Simulation summary

Formula	Functional	First-neighbor distance to Cu at the foot of the step [Å]	q_B at the foot of the step [e]	Magnitude of the Hirshfeld spin moment at the step's foot [Bohr magnetons]
a single Pt adatom at a close-packed step of Cu(100)	r2SCAN+rVV10	2.47	-0.58	0.00